First-principles data

rock salt magnesium oxide, vacancy on the Mg sublattice next to Mg-site B, global-minimum configuration found for each charge state; DD-r²SCAN (remark: not checked against measurements); relaxation volume (charge +1, Fermi level at the valence band top) 4.7 Å³; relaxation volume (charge +1, Fermi level at the conduction band bottom) 15.0 Å³; slope of the formation energy with tensile biaxial strain in the (001) plane (charge +1, Fermi level at the valence band top, minimum over orientations) -110 meV/%; slope of the formation energy with tensile biaxial strain in the (001) plane (charge +1, Fermi level at the valence band top, maximum over orientations) -22 meV/%; slope of the formation energy with tensile strain under uniaxial stress along [110] (charge +1, Fermi level at the valence band top, minimum over orientations) -89 meV/%; slope of the formation energy with tensile strain under uniaxial stress along [110] (charge +1, Fermi level at the valence band top, maximum over orientations) 20 meV/%
vanadium disilicide [P6_222], vacancy on the vanadium sublattice; DFT-r2SCAN; relaxation volume (243-site supercell) -2.0 Å³; distance from the vacant site to the nearest Si atom 2.40 Å
diamond cubic silicon, interstitial Mn atom, global-minimum configuration found for each charge state; DFT-r2SCAN; relaxation volume (charge +1, Fermi level at the valence band top) 5.7 Å³; relaxation volume (charge +1, Fermi level at the conduction band bottom) 2.8 Å³; slope of the formation energy with tensile biaxial strain in the (001) plane (charge +1, Fermi level at the valence band top) -43 meV/%; slope of the formation energy with tensile strain under uniaxial stress along [110] (charge +1, Fermi level at the valence band top, minimum over orientations) -22 meV/%; slope of the formation energy with tensile strain under uniaxial stress along [110] (charge +1, Fermi level at the valence band top, maximum over orientations) -19 meV/%
nickel monoaluminide [Pm-3m], Ni-site Zr; DFT-r2SCAN; relaxation volume (216-site supercell) 17.7 Å³; distance from the defect atom to the nearest Al atom 2.68 Å; Bader charge of the Zr defect atom 0.85 e
4H-silicon carbide, interstitial Ta atom, global-minimum configuration found for each charge state; DFT-r2SCAN (remark: not checked against measurements); relaxation volume (charge +3, Fermi level at the valence band top) 18.8 Å³; relaxation volume (charge +3, Fermi level at the conduction band bottom) 19.8 Å³; slope of the formation energy with tensile biaxial strain in the (001) plane (charge +3, Fermi level at the valence band top) -490 meV/%; slope of the formation energy with tensile strain under uniaxial stress along [100] (charge +3, Fermi level at the valence band top, minimum over orientations) -210 meV/%; slope of the formation energy with tensile strain under uniaxial stress along [100] (charge +3, Fermi level at the valence band top, maximum over orientations) -189 meV/%
polar orthorhombic hafnium oxide [Pca2_1], vacancy on the O sublattice next to a vacancy on the O sublattice, global-minimum configuration found for each charge state; DFT-r2SCAN (remark: not checked against measurements); relaxation volume (charge -2, Fermi level at the valence band top) -0.2 Å³; relaxation volume (charge -2, Fermi level at the conduction band bottom) -3.8 Å³; slope of the formation energy with tensile biaxial strain in the (001) plane (charge -2, Fermi level at the valence band top) 55 meV/%; slope of the formation energy with tensile strain under uniaxial stress along [100] (charge -2, Fermi level at the valence band top) 89 meV/%
wurtzite gallium nitride [P6_3mc], vacancy on the N sublattice next to Ga-site Ge, global-minimum configuration found for each charge state; DFT-r2SCAN (remark: not checked against measurements); relaxation volume (charge +1, Fermi level at the valence band top) -0.4 Å³; relaxation volume (charge +1, Fermi level at the conduction band bottom) 5.3 Å³; slope of the formation energy with tensile biaxial strain in the (001) plane (charge +1, Fermi level at the valence band top) 96 meV/%; slope of the formation energy with tensile strain under uniaxial stress along [100] (charge +1, Fermi level at the valence band top) 32 meV/%
quartz (silica) [P3_221], O-site Se, global-minimum configuration found for each charge state; DFT-HSE06 (remark: not checked against measurements); relaxation volume (charge 0) 30.3 Å³; slope of the formation energy with tensile biaxial strain in the (001) plane (charge 0) -116 meV/%; slope of the formation energy with tensile strain under uniaxial stress along [100] (charge 0, minimum over orientations) -87 meV/%; slope of the formation energy with tensile strain under uniaxial stress along [100] (charge 0, maximum over orientations) -38 meV/%
gallium phosphide [F-43m], Sc on Ga's site at the intrinsic stacking fault on (111), charge state 0; r²SCAN (VASP); relaxation volume (far from the fault) 11.4 Å³
wurtzite AlN [P63mc], interstitial H, in its lowest form at each charge; DFT-HSE06 (remark: not checked against measurements); relaxation volume (charge +1, Fermi level at the valence band top) 5.4 Å³; relaxation volume (charge +1, Fermi level at the conduction band bottom) 12.4 Å³; slope of the formation energy with tensile biaxial strain in the (001) plane (charge +1, Fermi level at the valence band top) 10 meV/%; slope of the formation energy with tensile strain under uniaxial stress along [100] (charge +1, Fermi level at the valence band top) 4 meV/%
rock salt zirconium nitride [Fm-3m], N-site F; RPBE (remark: not checked against measurements); relaxation volume 5.0 Å³; slope of the formation energy with tensile biaxial strain in the (001) plane -117 meV/%; slope of the formation energy with tensile strain under uniaxial stress along [100] -48 meV/%
HfZrO4 [Pc], Si on Hf's site next to interstitial H, an ordered alloy, in its lowest form at each charge; DFT-r2SCAN (remark: not checked against measurements); relaxation volume (charge -1, Fermi level at the valence band top) 7.6 Å³; relaxation volume (charge -1, Fermi level at the conduction band bottom) 5.5 Å³; slope of the formation energy with tensile biaxial strain in the (001) plane (charge -1, Fermi level at the valence band top) -164 meV/%; slope of the formation energy with tensile strain under uniaxial stress along [100] (charge -1, Fermi level at the valence band top) -32 meV/%
tantalum disilicide [P6_222], off-center Cl on Ta's site; DFT-r2SCAN; relaxation volume (243-site supercell) 8.3 Å³; distance from the defect atom to the nearest Si atom 2.23 Å; displacement of the Cl defect atom from the center of its site 0.98 Å; Bader charge of the Cl defect atom -0.92 e
β-silicon nitride, N-site C, global-minimum configuration found for each charge state; DFT-HSE06 (remark: not checked against measurements); relaxation volume (charge -1, Fermi level at the valence band top) 3.7 Å³; relaxation volume (charge -1, Fermi level at the conduction band bottom) 1.5 Å³; slope of the formation energy with tensile biaxial strain in the (001) plane (charge -1, Fermi level at the valence band top) -60 meV/%; slope of the formation energy with tensile strain under uniaxial stress along [100] (charge -1, Fermi level at the valence band top, minimum over orientations) -48 meV/%; slope of the formation energy with tensile strain under uniaxial stress along [100] (charge -1, Fermi level at the valence band top, maximum over orientations) 40 meV/%
fcc platinum, substitutional Au atom; RPBE (remark: the same calculation in PBEsol missed its lab check); relaxation volume 2.2 Å³; slope of the formation energy with tensile biaxial strain in the (111) plane -24 meV/%; slope of the formation energy with tensile strain under uniaxial stress along [100] -5 meV/%
pentatitanium trisilicide [P6_3/mcm], Si on the Ti site, crystallographic position 6g, occupied by Ti in the ideal crystal; DFT-r2SCAN; relaxation volume (192-site supercell) -3.4 Å³; distance from the defect atom to the nearest Si atom 2.56 Å; displacement of the Si defect atom from the center of its site 0.12 Å
C [Fd-3m], interstitial F, in the lowest form on its migration path; DFT-HSE06 (remark: depends on the cell's size; a rival form or path lies close; the same calculation in r2SCAN missed its lab check); relaxation volume (charge -1, Fermi level at the valence band top) 12.8 Å³; relaxation volume (charge -1, Fermi level at the conduction band bottom) 11.9 Å³
zinc blende gallium arsenide, interstitial Ti atom, lowest-energy structure on the migration pathway; DFT-r2SCAN (remark: this method missed its lab check); relaxation volume (charge +1, Fermi level at the valence band top) 13.6 Å³; relaxation volume (charge +1, Fermi level at the conduction band bottom) 31.3 Å³
cubic Sc2O3 [Ia-3], vacancy of O next to a vacancy of Sc, in its lowest form at each charge; DFT-r2SCAN (remark: not checked against measurements); relaxation volume (charge -3, Fermi level at the valence band top) 8.8 Å³; relaxation volume (charge -3, Fermi level at the conduction band bottom) 4.8 Å³; slope of the formation energy with tensile biaxial strain in the (001) plane (charge -3, Fermi level at the valence band top, minimum over orientations) -118 meV/%; slope of the formation energy with tensile biaxial strain in the (001) plane (charge -3, Fermi level at the valence band top, maximum over orientations) -100 meV/%; slope of the formation energy with tensile strain under uniaxial stress along [110] (charge -3, Fermi level at the valence band top, minimum over orientations) -77 meV/%; slope of the formation energy with tensile strain under uniaxial stress along [110] (charge -3, Fermi level at the valence band top, maximum over orientations) -8 meV/%
rhodium aluminide [Pm-3m], off-center O on Rh's site; DFT-r2SCAN; relaxation volume (216-site supercell) -1.1 Å³; distance from the defect atom to the nearest Al atom 2.00 Å; displacement of the O defect atom from the center of its site 1.15 Å; Bader charge of the O defect atom -1.70 e
θ-tantalum nitride [P-6m2], vacancy on the Ta sublattice next to Ta-site Mn, lowest-energy structure on the migration pathway; DFT-PBEsol (remark: not checked against measurements); relaxation volume -6.0 Å³; local moment on the solute 3.0 μB; change in the total moment from the defect 3.2 μB
monoclinic gallium oxide, native O interstitial next to Ga-site Al, global-minimum configuration found for each charge state; DFT-HSE06 (remark: not checked against measurements); relaxation volume (charge +1, Fermi level at the valence band top) 6.0 Å³; relaxation volume (charge +1, Fermi level at the conduction band bottom) 13.4 Å³
diamond-cubic Ge [Fd-3m], interstitial Ag, in the lowest form on its migration path; DFT-HSE06 (remark: the same calculation in r2SCAN missed its lab check); relaxation volume (charge +1, Fermi level at the valence band top) 18.6 Å³; relaxation volume (charge +1, Fermi level at the conduction band bottom) 26.7 Å³
purple plague [Fm-3m], F trapped at a vacancy of Al, F in 1-fold Al coordination; DFT-r2SCAN (remark: rough, from a coarse k-mesh); relaxation volume 4.1 Å³